Calculated properties

NaBiPd2F8 (space group I422)
functional: BSE on r2SCAN
F K-edge XLD: 0.85 Mb
redshift of the first fluorine K-edge peak from the conduction band onset by the Bethe-Salpeter equation: 2.7 eV

matlockite (lead chlorofluoride)
functional: BSE on r2SCAN
F K-edge XLD: 0.26 Mb
redshift of the first fluorine K-edge peak from the conduction band onset by the Bethe-Salpeter equation: -0.1 eV